Computed values

An O atom (bonded to 3 Ga; to 2 Ga without the defect; 3.70 Å from the defect) at interstitial H (charge -1; as H on metal; nearest metals Ga at 1.7 Å, Ga at 1.9 Å, Ga at 2.7 Å, Ga at 3.3 Å and Ga at 3.4 Å) in amorphous Ga-Zn-O with Ga:Zn = 5:1 was studied in r2SCAN meta-GGA (remark: not checked against measurements; a learned potential made the glass; usually not the lowest form at this charge; without the cell's charged background, about 0.2 eV higher per unit of positive charge; with the core hole its sign may differ), where its initial-state ΔBE(O 1s) vs. the O mean in the defect-free film equals -0.72 eV and its O 1s BE shift (initial state only, same atom, defective minus pristine) equals 0.01 eV.
Within HSE06 hybrid DFT, N on Ge's site next to a vacancy of Ge in diamond-cubic Ge in Fd-3m (at the measured lattice, charge -2, spin 1/2, about Cs symmetry, nucleus: Ge with 4 Ge at 2.46 to 2.53 Å, 2.53 Å from the atom with the most spin, mean of 2 alike) (remark: probably depends on the cell's size; sensitive to the k-mesh; the isotropic part lacks core polarization) is found to have a ⁷³Ge principal hyperfine coupling constant of smallest magnitude of -26.0 MHz, a germanium-73 hyperfine tensor eigenvalue with the middle absolute value of -26.9 MHz and a ⁷³Ge A-tensor eigenvalue of largest magnitude of -37.3 MHz.
A P atom occupying a Se lattice site in sphalerite zinc(II) selenide (tetrahedral T_d center with net charge -1) was studied in HSE06 at r2SCAN's lattice, where its average P–Zn bond length (4 bonds of the defect P, 64-site supercell, single k-point) equals 2.292 Å.
Within PBEsol ΔSCF on r2SCAN+rVV10 geometries, a C atom (bonded to H and 2 C; one of 5 alike) of intact adsorbed SiPh(OMe)3 on clean Cu(111) (surface coverage 0.67 nm⁻²) (remark: its lab check passed, but had no case like this) is found to have a C 1s core-level binding energy relative to E_F (calibrated against one experimental peak) of 284.34 eV.
Within r2SCAN on HSE06 geometries, a complex of a Zn atom occupying a Sn lattice site and a Ga atom occupying a Sn lattice site in rutile stannic oxide in P4_2/mnm (q = -2, S = 1/2, approximate Cs symmetry) is found to have a total spin population on the Ga atoms of -0.01 electrons, a total spin population on the O atoms of 1.02 electrons, a total spin population on the Sn atoms of -0.01 electrons and a total spin population on the Zn atoms of 0.00 electrons.
interstitial-type In defect near the boundary of non-crystalline Al2O3 on non-crystalline InGaZn4O7 (4.6 Å into the amorphous Al2O3 from interface 1, bonded to 5 O at charge +3, bonded to 1 Al + 3 O at charge +1) was studied in HISS (remark: one site in one model; a metastable level in HSE06; not converged with the cell's size; the same calculation in HSE06 missed its lab check), where its thermodynamic transition level ε(+2/+1) relative to the valence band maximum of amorphous InGaZn4O7 equals 2.72 eV.
Within HSE06 hybrid DFT, a Si atom (bonded to 4 O at 1.58 to 1.70 Å; 1.0 Å from the defect's centre; 1.0 Å into the amorphous SiO2 from the interface) at an O vacancy with added 2 H (charge +2; 0.7 Å into the amorphous SiO2 from the interface) in a stack of orthorhombic Hf0.5Zr0.5O2(100) on amorphous SiO2 (remark: one small model of the interface; the alloy is an ordered stand-in; includes a wider rearrangement of the stack) is found to have a net charge on Si from ground-state IAO population analysis of 1.75 e.
Within rev-vdW-DF2, the reaction SiH3Cl* → SiH3* + Cl* on Si-terminated PtSi(011) (axes b < a < c) precovered with 3.8 CH2CHCH2 per nm² (1.58 nm² surface supercell) (remark: this method missed its lab check on clean surfaces' barriers; the barrier may be too high, as the path starts above the reactants' lowest state) is found to have an E_TS − E_IS, with the adsorbed reactant as initial state of 1.06 eV, an activation energy of the reverse reaction from the separately adsorbed products of 1.77 eV, a TS energy vs. gas-phase reactant of 0.70 eV and a transition-state energy relative to that on the clean surface, both referenced to the gas phase of 0.59 eV.
A complex of the Al vacancy and an interstitial N atom in AlPd in P2_13 was studied in r2SCAN meta-GGA (remark: not checked against measurements), where its formation energy above that of the most favorable N site, at the Pd-rich extreme where the formation energy of a native defect falls to zero equals 0.54 eV, its formation energy above that of the most favorable N site, at the Al-rich extreme where the formation energy of a native defect falls to zero equals 2.36 eV and its formation energy relative to the most stable N site, at the midpoint of the chemical potential range equals 1.33 eV.
P bound to the Ir vacancy in iridium monosilicide in Pnma (5-fold Ir-coordinated P, one Si atom transferred from the Si to the Ir sublattice) was studied in r2SCAN meta-GGA, where its partial charge on phosphorus from Bader analysis equals 0.22 e and its phosphorus atomic volume V from Bader partitioning equals 12.5 Å^3.
the reaction Ru(C2H5)Cp(CO)2* → Ru(C2H5)Cp(CO)* + CO* on Ru(10-15) precovered with 1.8 (Cp) per nm² (1.69 nm² surface supercell) was studied in harmonic transition-state theory on optB88-vdW//rev-vdW-DF2 (remark: the same calculation in rev-vdW-DF2 missed its lab check on clean surfaces' barriers; may be too fast, as any rise to the separated fragments isn't counted), where its base-10 logarithm of the forward reaction rate constant in s⁻¹ at 200 °C equals 12.2, its base-10 logarithm of the forward reaction rate constant in s⁻¹ at 300 °C equals 12.3, its base-10 logarithm of the forward reaction rate constant in s⁻¹ at 400 °C equals 12.3 and its log10(reaction probability per collision from the gas) at 300 °C, site blocking by the layer ignored equals 0.0.
Within HSE06 hybrid DFT, a complex of a Zn atom occupying a Ga lattice site and a Fe atom occupying a Ga lattice site in β-gallium(III) oxide in C2/m (charge +2, spin 3, on the Ga site with 4 O at a mean 1.84 Å and the Ga site with 6 O at a mean 2.00 Å, about C1 symmetry, nucleus: O with 2 Ga at 1.91 to 2.05 Å and 1 Zn at 2.00 Å, 4.7 Å from the atom with the most spin) (remark: the ground state is unsure) is found to have a smallest-magnitude principal value of the ¹⁷O hyperfine tensor of 7.37 MHz, an intermediate-magnitude principal value of the ¹⁷O hyperfine tensor of 7.47 MHz, a largest-magnitude principal value of the ¹⁷O hyperfine tensor of -49.1 MHz and a core spin-polarisation contribution to A_iso(¹⁷O) of 16.2 MHz.
Within ωB97M-V/SMD//B3LYP-D4 with no outer waters, the aqueous species V(C2H6O7P2)(H2O)4⁺ (octahedral, triplet, ligand bound by 2 phosphoryl O, protonated at alcohol O and phosphoryl O ×2; ligand, in any protonation state: 1-hydroxyethane-1,1-diphosphonate) is found to have a q_IAO(V) of 1.51 e, an intrinsic atomic orbital charge on the 1-hydroxyethane-1,1-diphosphonate ligand of -1.18 e, a mean IAO fragment charge per aquo ligand of 0.17 e, a q_IAO(most positive H) of 0.451 e and a spin population at the V center of 1.97.
Within rev-vdW-DF2, the reaction Al(iPr-amd)I* → AlI* + iPr-amd* on Al/Cu-terminated θ-CuAl2(101) (iPr-amd: N,N'-diisopropylacetamidinate) is found to have a r(Al···N) of the scissile bond in the transition structure of 2.67 Å, an imaginary frequency of the transition state (magnitude, rigid slab) of 121 cm-1, a total net Bader charge of the adsorbed species in the TS geometry of -0.79 e and a ΔZPE‡ (forward) of 0.00 eV.
Within LAK on r2SCAN geometries, an O atom (bonded to 3 Ga; 3.66 Å from the defect) (the lower in coupling of 2 such) at interstitial H (charge -1; as a hydroxyl; nearest metals Ga at 2.4 Å, Ga at 2.4 Å, Ga at 2.5 Å, Ga at 2.7 Å and In at 2.9 Å) in amorphous In-Ga-O with In:Ga = 1:2 (remark: such values missed their lab check; a learned potential made the glass; metals trap two of the electrons, and in HSE06 such forms are almost never as stable as charge +1; includes a lasting rearrangement of the glass) is found to have a ¹⁷O QCC (C_Q) of 4.56 MHz.
Within r2SCAN+rVV10, the reaction O-SiH3* + H2O → O-SiH2(OH)* + H2 (co-reactant's ligand exchange; following O-H* + SiH3(NiPr2) → O-SiH3* + HNiPr2; the grafted Si is bonded to two O of the surface) on monoclinic HfO2(-111) bearing 2.3 terminal OH and 2.3 bridging OH per nm² (hydroxylated) (1.31 nm² surface cell) is found to have a position of the slab's highest filled level on the vacuum scale prior to the reaction step of -6.79 eV, a lowest unoccupied eigenvalue of the slab prior to the step (E_vac = 0) of -2.40 eV, a slab HOMO energy vs. vacuum after reaction (any gas-phase product removed) of -6.70 eV and a post-reaction slab LUMO (vs. vacuum, any volatile product removed) of -2.17 eV.
A Zn atom (bonded to 3 O; to 4 O without the defect; 1.99 Å from the defect) at an O vacancy with one H 2.8 Å away (charge -1; as H on metal; the missing O was bonded to 3 In; the metals nearest to the vacant site are In at 1.4 Å, Zn at 2.0 Å, Zn at 2.4 Å, In at 2.5 Å and Zn at 3.2 Å) in amorphous In-Zn oxide (In:Zn = 2:1) was studied in r2SCAN meta-GGA (remark: not checked against measurements; a learned potential made the glass; the structure isn't a minimum in HSE06; it may ionize in a larger cell; metals trap two of the electrons, and in HSE06 such forms are almost never as stable as charge +1; without the cell's charged background, about 0.2 eV higher per unit of positive charge; with the core hole its sign may differ), where its initial-state ΔBE(Zn 1s) vs. the Zn mean in the defect-free film equals 0.64 eV and its Zn 1s BE shift (initial state only, same atom, defective minus pristine) equals 0.76 eV.
A surface Rh atom (bonded to 9 Rh, and to I of the adsorbate; 0.1 Å above the adsorbate-free surface's top heavy atom; one of 7 alike) beside intact adsorbed TiI4 on bare Rh(111) (coverage 1.01 per nm²) was studied in r2SCAN+rVV10 (remark: partly dissociated, with a bond stretched by over 18%; at best metastable, as a reacted form is lower), where its shortest Rh–Rh bond length equals 2.63 Å, its length of the longest rhodium–rhodium bond equals 2.73 Å and its interatomic distance of the Rh-I bond (substrate to adsorbate) equals 2.79 Å.
Si–Si bond rupture on H₂O attack in aqueous medium (silicon represented by the cluster Si(OH)3–SiF3) (pure water, 3 explicit water molecules added, associative alternative to the lowest pathway identified) was studied in ωB97M-V/SMD//B3LYP-D4 (remark: this method missed its lab check), where its effective activation Gibbs energy at 25 °C (maximum rise above the lowest preceding minimum, reactants included) equals 55.6 kJ/mol.
Within DD-r2SCAN, a complex of a N atom occupying an O lattice site and a N atom occupying an O lattice site in alpha-quartz germania (charge-state-specific ground-state geometry) (remark: not checked against measurements) is found to have a transition level ε(+1/0) measured from the VBM of 4.34 eV, a pressure coefficient of the (+1/0) transition level relative to the valence band maximum of 21 meV/GPa and a pressure derivative of the (+1/0) level depth below the conduction-band minimum of 26 meV/GPa.
aqueous [Zn(C2H3O2)3(H2O)3]⁻ (octahedral, singlet, ligand bound by 3 carboxyl O; ligand, in any protonation state: acetate) was studied in B3LYP-D4/C-PCM with no outer waters, where its O–H distance for the bond involving the most positive hydrogen atom equals 0.970 Å, its zero-point vibrational energy equals 595.8 kJ/mol and its coordination number of the Zn center equals 6.
Within HSE06 ΔSCF on r2SCAN+rVV10 geometries, a surface Ga atom (bonded to 3 N, and to Br of the adsorbate; 0.2 Å below the adsorbate-free surface's top heavy atom) beside intact adsorbed HBr on bare (10-10) face of GaN (surface coverage 1.01 nm⁻²) (remark: its lab check passed, but had no case like this; its calibration, in a metal, may not carry over; at best metastable, as a reacted form is lower) is found to have a Ga 2p3/2 core ionization energy (relative to the vacuum level of the surface with no adsorbate, calibrated using one experimental peak) of 1122.16 eV.
zb-GaN:Ca,Sn with Ca on 12.5% and Sn on 12.5% of cation sites (relaxed lattice parameters and positions (zero stress), one Ga36Ca6Sn6N48 SQS, no configurational averaging) was studied in r2SCAN+rVV10, where its effective CN of N equals 3.7 and its average bond length l_av of N equals 1.982 Å.
An ordered monolayer of the carboxylic acid C13H26O2 (R-COOH → RCOO* + ½ H2, R = dodecyl) on bare WC(0001), ending in W (grafting density 4.55 molecules/nm², 1 per simulation cell) was studied in rev-vdW-DF2 (remark: this kind of calculation missed its lab check; a carboxylate has bent over, and binds through its carbon too), where its SAM thickness (uncoated surface's top atom to molecules' top atom, H atoms excluded) equals 14.0 Å.